Calculated properties

Ga2O3 [C2/m], slip by [010] on (100), between atomic planes 1.82 Å apart, axes b < c < a; PBEsol on r²SCAN geometries (remark: not checked against measurements); unstable stacking fault energy γ$_{usf}$ with in-plane relaxation also allowed 1166 mJ/m²